Simulation summary

rhombohedral Co3PtSi4 in R3, #146 / PBEsol / volume per atom 11.5 Å³ per atom